Simulation summary

Task: estimate the CCSD(T)//ωB97X-D3(BJ) result for the gas-phase dissociative electron attachment e⁻ + TiF2Cl2 → TiFCl2⁻ + F (remark: not checked against measurements; a large triples correction).
Answer: minimum energy thermochemically required for the reaction at 0 K 3.92 eV

Task: estimate the B2GP-PLYP-D3(BJ)//ωB97X-D3(BJ) result for the gas-phase dissociative electron attachment e⁻ + NO2 → NO + O⁻ (remark: not checked against measurements).
Answer: minimum energy thermochemically required for the reaction at 0 K 1.73 eV

Q: What does PBE0-D3(BJ)//ωB97X-D3(BJ) give for the gas-phase dissociative ionization e⁻ + AlH(OSiMe3) → Al(OSiMe3) + H⁺ + 2 e⁻ (remark: not checked against measurements)?
A: The minimum energy thermochemically required for the reaction at 0 K is 15.11 eV.

Q: What does ωB97M-V//ωB97X-D3(BJ) give for the ionizing collision of an electron with a free GeCl(NH₂)₂ molecule producing Ge(NH₂)₂ + Cl⁺ + 2e (remark: not checked against measurements)?
A: The minimum energy thermochemically required for the reaction at 0 K is 14.96 eV.

Task: estimate the ωB97M-V//ωB97X-D3(BJ) result for the gas-phase dissociative electron attachment e⁻ + PbI4 → PbI3⁻ + I (remark: not checked against measurements).
Answer: minimum energy thermochemically required for the reaction at 0 K -2.80 eV

Task: estimate the CCSD(T)//ωB97X-D3(BJ) result for TiF₂(OH)⁺ formation from gas-phase TiF₃(OH) (e⁻ + TiF₃(OH) → TiF₂(OH)⁺ + F + 2e⁻) (remark: not checked against measurements).
Answer: minimum energy thermochemically required for the reaction at 0 K 14.42 eV

Q: What does PBE0-D3(BJ)//ωB97X-D3(BJ) give for the gas-phase ion-pair formation e⁻ + AlCl(OSiMe3) → Al(OSiMe3)⁺ + Cl⁻ + e⁻ (remark: not checked against measurements)?
A: The minimum energy thermochemically required for the reaction at 0 K is 8.01 eV.

Task: estimate the r²SCAN-D4//ωB97X-D3(BJ) result for the gas-phase dissociative ionization e⁻ + BCl(OtBu) → B(OtBu)⁺ (as loosely held pieces) + Cl + 2 e⁻ (remark: not checked against measurements).
Answer: minimum energy thermochemically required for the reaction at 0 K 11.30 eV

Q: What does B2GP-PLYP-D3(BJ)//ωB97X-D3(BJ) give for the gas-phase dissociative electron attachment e⁻ + SiH3(Me-amd) → SiH2(Me-amd)⁻ + H (Me-amd: N,N'-dimethylacetamidinato) (remark: not checked against measurements)?
A: The minimum energy thermochemically required for the reaction at 0 K is 2.37 eV.

Q: What does ωB97M-V//ωB97X-D3(BJ) give for the gas-phase dissociative ionization e⁻ + 4-NCC6H4NH2 → C7H5N2 (SMILES N#Cc1ccc([NH])cc1) + H⁺ + 2 e⁻ (parent molecule: 4-aminobenzonitrile)?
A: The minimum energy thermochemically required for the reaction at 0 K is 17.44 eV.

Task: estimate the ωB97M-V//ωB97X-D3(BJ) result for the gas-phase dissociative ionization e⁻ + OiPr → iPr + O⁺ + 2 e⁻ (parent molecule: isopropoxyl radical) (remark: not checked against measurements; unsure, as CCSD(T) disagrees).
Answer: minimum energy thermochemically required for the reaction at 0 K 17.75 eV

Task: estimate the ωB97M-V//ωB97X-D3(BJ) result for the gas-phase dissociative ionization e⁻ + SiMeCl → SiCl + CH3⁺ + 2 e⁻ (remark: not checked against measurements).
Answer: minimum energy thermochemically required for the reaction at 0 K 12.93 eV

Task: estimate the ωB97M-V//ωB97X-D3(BJ) result for the gas-phase DEA reaction SeO₃ + e⁻ → SeO₂⁻ + O (remark: not checked against measurements).
Answer: minimum energy thermochemically required for the reaction at 0 K -0.01 eV

Q: What does ωB97M-V//ωB97X-D3(BJ) give for the gas-phase dissociative electron attachment e⁻ + Ga(CH2Ph)Cl2 → Ga(CH2Ph)Cl + Cl⁻ (remark: not checked against measurements)?
A: The minimum energy thermochemically required for the reaction at 0 K is 0.70 eV.

Q: What does B2GP-PLYP-D3(BJ)//ωB97X-D3(BJ) give for the gas-phase ion-pair dissociation e⁻ + SnFBr → SnBr⁺ + F⁻ + e⁻ (remark: not checked against measurements)?
A: The minimum energy thermochemically required for the reaction at 0 K is 8.70 eV.

Q: What does B2GP-PLYP-D3(BJ)//ωB97X-D3(BJ) give for the gas-phase dissociative electron attachment e⁻ + SbMe2(iPr) → SbMe2 + iPr⁻ (remark: not checked against measurements)?
A: The minimum energy thermochemically required for the reaction at 0 K is 2.56 eV.